Computed values

BEEF-vdW predicts that the Mg-Ag-Al compound Mg4AgAl (I422, no. 97) has a formation energy of -0.05 eV/atom. GGA-PBEsol predicts that Ti3WIr2 (P4/mmm) has a formation energy of -0.62 eV/atom. RPA@r2SCAN predicts that the Mo-Pt-Ag compound MoPt2Ag (P4/mmm, no. 123) (remark: doubtful: it includes the strain energy of another functional's geometry) has a formation energy of -0.23 eV/atom. AM05 gives InGaScP3 (indium gallium scandium phosphide) (P6_3mc, no. 186) (remark: doubtful: it includes the strain energy of another functional's geometry) a formation energy of -0.44 eV/atom.